DFT results

Task: estimate the HSE06 on r²SCAN+rVV10 geometries result for polar orthorhombic (Pca21) HfO2 with Mg on 3.12% of the cation sites and compensating vacancies on 1.56% of the O sites ((111) film with ε_xx = ε_yy = 0% in the film plane, one Hf31MgO63 SQS supercell, homogeneous reversal, former spacer layers carrying the polarization afterwards and former polar layers acting as spacers) (remark: not checked against measurements; may be too low, as this method's own top may lie elsewhere; another path to the same state is lower).
Answer: switching barrier 55.4 meV per formula unit

Q: What does optB88-vdW//rev-vdW-DF2 give for MoBr2* → MoBr* + Br* on the Si-terminated Mo3Si(110) surface (remark: the same calculation in rev-vdW-DF2 missed its lab check)?
A: The activation barrier from the adsorbed reactant is 0.37 eV.

Task: estimate the r²SCAN-D4//ωB97X-D3(BJ) result for the gas-phase ligand exchange Al(CH3CH(CH3)O)(CH3)2 + AlH3 → AlH(CH3)2 + AlH2(CH3CH(CH3)O) (remark: not checked against measurements).
Answer: reaction enthalpy at 298 K 2.6 kJ/mol

Q: What does r²SCAN+rVV10 give for Sc-substituted wurtzite AlN (33.3% of all cation sites) with neighboring c-plane cation layers filled one by one (Al32Sc16N48 cell at zero stress, uniform ferroelectric switching through the h-BN-like structure) (remark: not checked against measurements)?
A: The switching barrier is 95.7 meV per formula unit and the energy of the reversed state relative to the start, with the dopants left in place is -6.6 meV per formula unit.

Task: estimate the r²SCAN on HSE06 geometries result for P(Si)-v(N) in β-Si3N4 in P63/m (charge +1, spin 1/2, on the N site with 3 Si at a mean 1.74 Å, about C1 symmetry, nucleus: Si with 4 N at 1.72 to 1.75 Å, 2.91 Å from the atom with the most spin) (remark: this charge is never the stable one; the isotropic part lacks core polarization).
Answer: isotropic ²⁹Si hyperfine coupling a -24.0 MHz and axial ²⁹Si hyperfine coupling b (A∥ = a + 2b) -2.03 MHz

Task: estimate the LAK ΔSCF on r²SCAN geometries result for an Al atom (bonded to 3 O at 1.74 to 1.83 Å and 1 Pt at 2.46 Å; 2.3 Å into the amorphous Al2O3 from the electrode's outer plane) in a stack of amorphous Al2O3 between Pt(111) electrodes (remark: atoms' shifts narrowly missed their lab check; one small model of the interface; the shift's zero is unsure by a few tenths of an eV; the frozen core made Al's shifts 12% off in test molecules).
Answer: core-level Al 2p binding-energy shift (relative to the mean line 3 to 5.5 Å from the metal in the amorphous Al2O3) -0.61 eV

Task: estimate the r2SCAN result for CaZn5 in P6/mmm (remark: not checked against measurements).
Answer: Fermi surface area summed over both spins 25.5 Å⁻², mean Fermi velocity 9.72 ×10⁵ m/s and density of states at the Fermi level 0.307 states/(eV atom)

Q: What does ωB97X-D3(BJ) give for gaseous AlMe2(NMe2)⁺ (doublet, cation of: (dimethylamido)dimethylaluminium)?
A: The Hirshfeld charge on the Al atom is 0.70 e, the Hirshfeld charge on each methyl ligand is -0.09 e, the Hirshfeld charge on the dimethylamido ligand is 0.48 e, the Hirshfeld spin population on the Al atom is 0.05, the Hirshfeld spin population on each methyl ligand is 0 and the Hirshfeld spin population on the dimethylamido ligand is 0.95.

Q: What does LAK on r²SCAN geometries give for an O atom (bonded to 1 In, 1 Ga and 2 Zn; 3.76 Å from the defect) at interstitial H (charge +1; as a hydroxyl; nearest metals Zn at 2.3 Å, Zn at 2.3 Å, In at 2.6 Å, In at 2.9 Å and In at 3.0 Å) in amorphous In-Ga-Zn oxide (In:Ga:Zn = 3:1:2) (remark: such values missed their lab check; a learned potential made the glass)?
A: The quadrupole coupling C_Q of ¹⁷O is 3.46 MHz.

Task: estimate the transition-state theory on rev-vdW-DF2//r²SCAN+rVV10 (no better than guessing on published processes) result for the initial uptake of bis(ethylcyclopentadienyl)ruthenium after the inhibitor bis(dimethylamino)dimethylsilane (100 Pa; a layer with a one-molecule gap in each cell wherever it stays, which leaves SiOCH with none) on pristine Cu(111) against a methylated amorphous SiO2 model of SiOCH bearing 2.8 Si-CH3 and 1.4 OH groups per nm² (p_precursor = 10 Pa) (remark: this method missed its lab check on sticking probabilities; first steps on ideal surfaces, not a film's selectivity; one patch of a glass that a learned potential made; the limits are for a further step that takes 1 s or no time; the slab may have a lower form; this approach missed its lab check on selectivity; uptake on Cu(111) may be too high; uptake on SiOCH may be too high).
Answer: lower limit of log10 of the uptake rate on Cu(111) over that on SiOCH (150 °C) 12.1, lower limit of log10 of the uptake rate on Cu(111) over that on SiOCH (250 °C) 11.2, lower limit of log10 of the uptake rate on Cu(111) over that on SiOCH (350 °C) 8.9, upper limit of log10 of the uptake rate on Cu(111) over that on SiOCH (150 °C) 17.2, upper limit of log10 of the uptake rate on Cu(111) over that on SiOCH (250 °C) 13.0 and upper limit of log10 of the uptake rate on Cu(111) over that on SiOCH (350 °C) 10.4

Task: estimate the r²SCAN-D4//ωB97X-D3(BJ) result for electron ionization of gaseous BCl with loss of a neutral chlorine atom to leave B⁺ + 2e⁻ (remark: not checked against measurements).
Answer: thermochemical threshold energy at 0 K 14.02 eV

Task: estimate the ωB97M-V//ωB97X-D3(BJ) result for gaseous ZrF4(py) (name: tetrafluoro(pyridine)zirconium).
Answer: change in the cation's energy on relaxing from the neutral's geometry (the cation is in loosely held pieces) -0.54 eV and change in the anion's energy on relaxing from the neutral's geometry -0.54 eV

Task: estimate the HSE06 result for V_O–N complex near the a-HfO2/a-In2O3 interface (1.3 Å into the a-In2O3 from interface 1) (remark: one site in one model).
Answer: net spin moment (charge state +2) 1 μB, length of the N atom's shortest bond, to O (charge state +2) 1.335 Å, intrinsic atomic orbital (IAO) charge of the N atom (charge state +2) -0.31 e and largest Hirshfeld spin of one atom, on N (charge state +2) 0.61 μB

Q: What does harmonic transition-state theory on RPBE//rev-vdW-DF2 give for the reaction CH2CHCHCH2* → CH2CHCHCH* + H* on Mo(110)?
A: The log10 of the forward rate constant in s⁻¹ (200 °C) is 7.8, the log10 of the forward rate constant in s⁻¹ (300 °C) is 8.8, the log10 of the forward rate constant in s⁻¹ (400 °C) is 9.5, the log10 of the backward rate constant in s⁻¹ (300 °C, per site at unit coverages) is 4.6 and the log10 of the reaction probability per collision from the gas (300 °C) is 0.0.

Task: estimate the RPBE//rev-vdW-DF2 result for the Mo(NH2)Cl2(ad) → Mo(HCl)(NH)Cl(ad) step on the Mo/N termination of β-Mo2N(001) (remark: this method puts whole depositions too far uphill).
Answer: reaction energy (each species adsorbed separately) 1.54 eV

Task: estimate the r²SCAN+rVV10 result for a shorted BaTiO3 FeCAP (P4mm phase, (001) orientation) with SrO-terminated SrRuO3(001) on both sides (21 cation planes thick, ending in TiO2, cubic perovskite SrRuO3 strained to fit the film, abrupt single-domain model, at the interface that the polarization points away from) (remark: not checked against measurements).
Answer: distance from the film's outermost cations to the electrode's first plane 1.96 Å, buckling of the electrode's first plane 0.07 Å, Bader charge of the nearer half of the electrode 1.69 e/nm², mean Bader charge of the film's outermost O -1.31 e and greatest height of the film's O beyond its outermost cations 0.11 Å

Q: What does PBEsol give for P(N)-v(N) in rock-salt TiN in Fm-3m (lowest-energy structure on the migration pathway) (remark: a rival form or path lies close; not checked against measurements)?
A: The lowest principal value of the elastic dipole (positive if it expands the crystal) is 18.5 eV, the middle principal value of the elastic dipole (positive if it expands the crystal) is 20.6 eV and the highest principal value of the elastic dipole (positive if it expands the crystal) is 22.7 eV.

Q: What does r2SCAN give for interstitial C near the SiO2/4H-SiC interfaces on both polar faces (0.9 Å into the amorphous SiO2 from interface 2, the C face, (000-1), of 4H-SiC against SiO2, bonded to 2 O + 1 Si at charge +1, bonded to 2 O + 2 Si at charge -2, Fermi level at the VBM of 4H-SiC, against graphite) (remark: one site in one model; includes a wider rearrangement of the stack; the defect moves or rebonds away from this site; not converged with the cell's size; not checked against measurements)?
A: The formation energy (charge -2) is 8.63 eV.

Q: What does r²SCAN+rVV10 give for the reaction Hf(NMe2)4 → Hf(NMe2)3* + NMe2* (Hf(NMe2)4 = tetrakis(dimethylamido)hafnium) at a full inhibitor layer of (dimethylamino)trimethylsilane (bound by SiMe3(NMe2) + H* → SiC3H9* + C2H7N; 2.7 per nm²), less one molecule per cell, on amorphous MoO3 with 4.1 OH per nm² (a model of molybdenum's native oxide) (1.46 nm² cell) (remark: not checked against measurements; one patch of a glass that a learned potential made)?
A: The reaction energy (from the separated reactants to the adsorbed products) is -1.24 eV.

Q: What does HSE06+rVV10 on r²SCAN+rVV10 geometries give for one Y atom on free-standing pristine hexagonal bilayer SiO2 (remark: not checked against measurements; the path didn't fully converge; a trap on the path costs more to leave)?
A: The barrier to pass through the sheet from where it lands is 1.29 eV.

Task: estimate the r²SCAN+rVV10 result for the reaction Hf(NMe2)4 → C8H23HfN4* + H* (by C-H scission; Hf(NMe2)4 = tetrakis(dimethylamido)hafnium) at a full inhibitor layer of bis(dimethylamino)dimethylsilane (bound by SiMe2(NMe2)2 → SiC6H17N2* + ½ H2; 1.9 per nm²) on bare Ru(0001) slab (cell footprint 1.57 nm²) (remark: not checked against measurements; the inhibitors move aside, over an unknown barrier).
Answer: transition-state energy (relative to the separated reactants) 0.43 eV, activation barrier (from the adsorbed state) 1.17 eV, shift of the transition-state energy by the inhibitor (inhibited less uninhibited surface, each at its best site) 4.01 eV and reaction energy (from the separated reactants to the adsorbed products) -0.20 eV

Q: What does scalar-relativistic ωB97M-V give for the Ca + Cr system (two neutral atoms in free space) (lowest-lying state found, measured from the free-atom dissociation limit) (remark: not checked against measurements)?
A: The interaction energy (1.1 Å apart) is 46.01 eV, the interaction energy (1.2 Å apart) is 30.04 eV, the interaction energy (1.3 Å apart) is 19.67 eV, the interaction energy (1.4 Å apart) is 13.01 eV, the interaction energy (1.5 Å apart) is 8.845 eV and the interaction energy (1.6 Å apart) is 6.342 eV.

Task: estimate the r²SCAN+rVV10 result for ZrO2 in the tetragonal P42/nmc phase with 12.5% cerium substitution on the cation sublattice (in-plane lattice fixed to the polar phase's (001) plane at -2% biaxial strain, most stable orientation of this phase, one Zr28Ce4O64 special quasirandom structure).
Answer: mean Born effective charge of Ce 5.46 e, mean Born effective charge of Zr 5.51 e and mean Born effective charge of O -2.75 e

Q: What does B3LYP-D4/C-PCM with no outer waters give for aqueous [TiO(HPO4)(H2O)4] (distorted octahedral, singlet, ligand bound by 1 phosphoryl O, protonated at phosphoryl O; ligand, in any protonation state: phosphate)?
A: The bond length from Ti to the ligand's phosphoryl O is 1.913 Å, the bond length from Ti to oxo is 1.639 Å, the shortest bond length from Ti to water is 2.093 Å and the longest bond length from Ti to water is 2.358 Å.

Q: What does HSE06 give for polar orthorhombic (Pca21) HfO2 with Be on 3.12% of the cation sites and compensating vacancies on 1.56% of the O sites (fully relaxed, one Hf31BeO63 special quasirandom structure (SQS), single-domain, x_1 along the long axis and x_3 along P, with P referenced to fluorite) (remark: not checked against measurements)?
A: The piezoelectric constant d33 is -2.7 pm/V, the piezoelectric constant d31 is -4.1 pm/V, the piezoelectric constant d32 is -1.6 pm/V, the piezoelectric constant d15 is -3.2 pm/V, the piezoelectric constant d24 is 4.8 pm/V and the piezoelectric constant d33,f of a clamped film (along c) is -4.20 pm/V.

Q: What does harmonic transition-state theory on optB88-vdW//rev-vdW-DF2 give for the elementary step CC(CF3)O* + * → CF3CO* + C* on Ir(111) (remark: the same calculation in rev-vdW-DF2 missed its lab check on barriers)?
A: The log10 of the forward rate constant in s⁻¹ (200 °C) is 6.4, the log10 of the forward rate constant in s⁻¹ (300 °C) is 7.5, the log10 of the forward rate constant in s⁻¹ (400 °C) is 8.4 and the log10 of the backward rate constant in s⁻¹ (300 °C, per site at unit coverages) is 6.1.

Task: estimate the rev-vdW-DF2 result for Ru(EtCp)2 adsorbed on W(110), with half a layer of O in threefold hollows (2×1) (0.88 intact molecules per nm²) (remark: not checked against measurements).
Answer: adsorption energy (negative if bound) -0.84 eV

Q: What does RPBE + harmonic transition-state theory on rescaled r²SCAN geometries and vibrations give for He(i) diffusion in Rh in Fm-3m (remark: not checked against measurements; rough, as the barrier is comparable to kT; most of the impurity would be trapped at vacancies, so a measured diffusivity would be lower)?
A: The log10 of the diffusivity in m²/s (100 °C) is -9.7, the log10 of the diffusivity in m²/s (400 °C) is -8.7, the log10 of the diffusivity in m²/s (800 °C) is -8.2, the activation energy of diffusion (Arrhenius slope at 400 °C) is 0.17 eV and the log10 of the diffusion prefactor D0 in m²/s (400 °C) is -7.4.

Task: estimate the RPBE result for tetragonal W5Si3 (remark: not checked against measurements).
Answer: electron-phonon coupling constant λ 0.613, transport electron-phonon coupling constant λ_tr (along a) 0.588, transport electron-phonon coupling constant λ_tr (along c) 0.628 and logarithmic average phonon energy ω_log 15.3 meV

Q: What does PBEsol ΔSCF on HSE06 geometries give for an O atom (bonded to 3 Si at 1.76 to 1.81 Å; 4.7 Å from the defect's centre; 5.7 Å into the amorphous SiO2 from the interface) at an O vacancy (charge +2; 3.0 Å into the amorphous SiO2 from the interface) in a stack of amorphous InGaZnO4 with an amorphous SiO2 overlayer (remark: atoms' shifts narrowly missed their lab check; one small model of the interface; includes a wider rearrangement of the stack; atoms move off their sites; includes this model's interface dipole; not converged with the cell's size)?
A: The core-level O 1s binding-energy shift (relative to the mean line inside the amorphous InGaZnO4 without the defect) is 4.34 eV and the initial-state part of the O 1s shift (relative to the mean line inside the amorphous InGaZnO4 without the defect) is 2.89 eV.

Task: estimate the PBE0-D3(BJ)//ωB97X-D3(BJ) result for gaseous SiFCl2I (name: dichlorofluoroiodosilane).
Answer: vertical ionization energy 10.19 eV and adiabatic ionization energy 9.85 eV

Task: estimate the HSE06-D3(BJ)//r²SCAN+rVV10 result for the reaction RuCpEt(CO)2 → Ru(C5H5)Et(CO)* + CO (RuCpEt(CO)2 = dicarbonyl(cyclopentadienyl)(ethyl)ruthenium) on a-Al2O3 slab with 7.2 surface OH per nm² (cell footprint 1.11 nm²) (remark: r2SCAN+rVV10 missed its lab check on barriers; one patch of a glass that a learned potential made; the slab has a lower form).
Answer: transition-state energy (relative to the separated reactants) 1.15 eV